Computed values

compound  space group  theory  density ρ [g/cm^3]  formation energy with respect to competing phases [meV/atom]  cohesive energy [eV atom⁻¹]  density of states at the Fermi level [per eV per atom]
hexagonal NiPt3Si2  P-62m  r2SCAN meta-GGA  14.26  67  5.81  0.17